Computed values

Within HISS, Fe2PdAl3 (space group P-3m1, #164) is found to have a computed band gap of 0.00 eV.
Within HSE06+D3(BJ), AsNS2F6 (space group C2/m, #12) is found to have a computed smallest direct gap of 3.439 eV.
Within Stillinger-Weber (force field), Cd4HgZnSe6 (space group P3m1, #156) is found to have a lowest optical phonon at the zone centre (negative if imaginary) of 28.67 cm⁻¹.
Within DD-RSH-CAM, hexagonal cadmium selenide (at 1 gigapascals) is found to have a computed smallest direct gap of 1.766 eV. Experimentally, CdSe (α, P63mc) at ambient pressure has a band gap of 1.74 eV (298 K).
In3BP4 (space group Pmm2, #25) was studied in HSE12s, where its computed smallest direct gap equals 1.165 eV.
Within GGA-PBEsol, RbTaSCl4 (space group C2, #5) (+1% equibiaxial strain in (010)) is found to have a static dielectric constant of 8.3.
TiAg (space group Pmma, #51) was studied in GGA-PBEsol, where its net magnetic moment equals 0.22 μB per atom.
Within GGA-PBEsol, Ti3InO (space group Cmmm, #65) is found to have a volume of 14.8 Å³ per atom.
ZrSi5N8 (space group F-43m, #216) was studied in GGA-PBEsol, where its volume equals 9.2 Å³ per atom.
Cr2Ta2C3 (space group C2/m, #12) was studied in r²SCAN, where its density of states within about 0.2 eV of the Fermi level equals 0.460 states/eV per atom.
VMn2 (space group I4/mmm, #139) was studied in HISS, where its lowest optical phonon at the zone centre (negative if imaginary) equals 229.3 cm⁻¹.
MnFeNi10 (space group C2/m, #12) was studied in r²SCAN, where its net magnetic moment equals 1.14 μB per atom.